We ran MACE-MPA-0 (machine-learned potential) on La2Au4Ag3 (Fmmm) and found that its volume per atom is 22.1 Å³/atom.
When a neutral O interstitial defect in In6GaSb7 (P1) (supercell of 28 atoms) is calculated with PBE0, the theoretical largest energy gap near the Fermi level is 1.120 eV and the theoretical E_LUMO − E_HOMO is 1.120 eV.
We ran optB86b-vdW on Cd on the Al site (12-fold site) in ε-Fe5Al8 (1 out of 16) and found that its density of states within about 0.4 eV of the Fermi energy is 0.552 states/eV per atom, its spin polarization ratio near the Fermi energy is -47.19 %, its net spin magnetisation per cell is 15.3 μ_B and its max. atomic spin moment ms is 1.872 μ_B.
We ran PBEsol on In4P3As (P3m1) (remark: doubtful: the gap is so narrow that the bands may be inverted) and found that its directionally averaged hole effective mass (harmonic mean) is 0.081 m_0.
When a substitutional Cr dopant in fcc iridium (1 out of 27) is calculated with r2SCAN, the density of states within about 0.4 eV of the Fermi energy is 0.814 states/eV per atom.
We ran PBEsol on a neutral Zn vacancy (site 3 of 3) in Hf4NbZn5 (P4/mmm) (supercell of 40 atoms) and found that its density of states within about 0.4 eV of the Fermi energy is 0.649 states/eV per atom.
Experiment gives ZnTiO3 (R-3) a band gap of 3.1 eV. We ran DSH on LiNbO3-type zinc metatitanate and found that its theoretical largest energy gap near the Fermi level is 5.418 eV and its theoretical E_LUMO − E_HOMO is 5.418 eV.
When K2HgSnSe4(001) surface (I-42m) (10.4 Å thick layer) is calculated with HSE06, the theoretical minimum direct band gap is 0.632 eV.